KPbPS4 (space group Pnma) by r2SCAN+rVV10 => bulk modulus 24 GPa
GeAsSe (space group Pnna) by r2SCAN+rVV10 => bulk modulus 28 GPa
double perovskite Ba2ZnWO6 by r2SCAN+U => bulk modulus 142 GPa
Sc3GeSe2 (space group Immm) by r²SCAN => bulk modulus 84 GPa